DFT results

| Compound | Case | Theory | Remark | Result |
|---|---|---|---|---|
| unsupported 6-cation-layer (001) slab cleaved from ferroelectric o-HfO2 (Pca21) | polar axis c, 1×2 cell, with 2 × (OH⁻ added on the positive face and H⁺ added on the negative face), doped with 1 Al for Hf and 1 interstitial H per 52 Å² cell, dopants in the middle layers | one-shot HSE06 on r2SCAN+rVV10 orbitals and geometries | not checked against measurements | solution energy (corundum and H2O consumed, monoclinic HfO2 formed) 0.688 eV per Al |
| freestanding (101)-oriented tetragonal ZrO2 (P42/nmc) thin film with a thickness of 6 cation layers | indexed on a 3.6 × 3.6 × 5.2 Å cell, bare, doped with 2 Al for Zr and 1 O vacancy per 45 Å² cell, dopants in the outermost cation layer | PBEsol on r2SCAN+rVV10 geometries | not checked against measurements | dopant solution energy with corundum Al2O3 and monoclinic ZrO2 as reservoirs 0.593 eV per Al; change in the vacuum level difference across the slab relative to the undoped slab (surface closer to the dopants minus surface farther away) 0.06 eV |